DFT results

ordered CsSn0.5Ge0.5I3 (Cm) by r2SCAN with spin-orbit coupling → r2SCAN Rashba coefficient αR at the CBM 2.25 eV Å, fraction of the CBM spin texture along a single axis (r2SCAN) 82 %, r²SCAN-calculated overall uniaxial share of spin polarisation at the conduction band edge 70 %, valley splitting Δv of the valence band edge at the r²SCAN level 0.000 meV
KNd2CuS4 (Cmcm) by r²SCAN (remark: 4f moments left out) → magnetic moment per atom 0.00 μB per atom
InSbTe2 (I41/amd) by r²SCAN → ρ 6.50 g cm⁻³, E_hull (compound itself excluded from the hull) 118 meV per atom, atomization energy per atom 2.56 eV/atom, DOS(EF) 0.28 per eV per atom
monoclinic NaSbS2 by r2SCAN+rVV10 → theoretical Kane energy at the minimum direct band gap 0.00 eV, theoretical absorption onset relative to the band gap 0.39 eV
Bi3O2SBr3 (P4mm) by r2SCAN+rVV10 → volume 24.2 Å^3/atom
Li2GeSeS2 (Cmc21) by r2SCAN+rVV10 → theoretical Kane energy at the minimum direct band gap 0.11 eV
ThSi2-type YSi2 by r²SCAN → bandwidth of hyperbolic dispersion 0.00 eV, chroma C* 7, CIE 1976 lightness (L*) 84, CIELAB red–green component -1, CIE 1976 colour parameter b* 7, plasma energy (minimum over polarisation directions) 5.19 eV
Ba2YTaO6 (I4/m) by r²SCAN → ρ 7.05 g cm⁻³, E_hull (compound itself excluded from the hull) -85 meV per atom, atomization energy per atom 6.80 eV/atom
Li3BiBrCl5 (P1) by r²SCAN → volume 25.0 Å^3/atom
Cs3CuTeS9 (Cmce) by r2SCAN+rVV10 → ρ 3.57 g cm⁻³, E_hull (compound itself excluded from the hull) -5 meV per atom, atomization energy per atom 3.26 eV/atom
Zn2AsPSe6 (P31m) by rev-vdW-DF2 → ρ 5.02 g cm⁻³, E_hull (compound itself excluded from the hull) 94 meV per atom
Li4Al3Si3O12Br sodalite by r2SCAN+rVV10 → volume 13.1 Å^3/atom
CaSn3 (Pm-3m), compare: mixture by RPBE against the same mixture → RPBE reaction energy for formation from the competing phases -12 meV per atom
BaZnO2 (P3221) by r2SCAN+rVV10 → formation energy from the elements -2.31 eV/atom
Ca3LaBi2 (I4mm) by r2SCAN+rVV10 (remark: the magnetic order is undecided) → largest local moment 0.27 μB, saturation magnetic polarisation Js 0.04 T, spin polarization ratio at the Fermi energy (absolute value) 39 %, FM stabilisation energy against the most favourable competing order 37.2 meV per magnetic atom
In6MoO12 (R-3) by r²SCAN → theoretical Eg (direct) 2.77 eV
CrSCl (F-43m) by r2SCAN+rVV10 → magnetic moment per atom 0.00 μB per atom
CsIrPtAs2 (I-4m2) by linear response in PBEsol → total EPC strength 0.82
Hg6TaTe4F9 (P3m1) by r²SCAN → formation energy from the elements -1.65 eV/atom
MgCl2 (Pnma) by r²SCAN → magnetic moment per atom 0.00 μB per atom
EuCuCl4 (Fddd) by LDA → 1/α at 30.4 nm (TDDFT) 42.2 nm, 1/α at 58.4 nm (TDDFT) 13.5 nm, R(30.4 nm) from TDDFT 0.49 %, R(58.4 nm) from TDDFT 5.4 %, α⁻¹(30.4 nm)/α⁻¹(58.4 nm) 3.1
Ca3Ga2Ti3O12 (Ia-3d) by r²SCAN → formation energy from the elements -3.08 eV/atom
Os2PtBe (P4mm) by r²SCAN → ρ 19.05 g cm⁻³, E_hull (compound itself excluded from the hull) 140 meV per atom, atomization energy per atom 6.67 eV/atom, DOS(EF) 0.47 per eV per atom
H3SI (R3m) by r2SCAN+D4 → formation energy from the elements -0.14 eV/atom